Calculations on FeMn (No. 129) (under biaxial strain of -1.5% in the (001) plane) with MEAM (force field) yield a strain-induced change in total energy of 2.899 meV/atom and a mean in-plane stress σ_∥ (positive = tensile) of -2.487 GPa.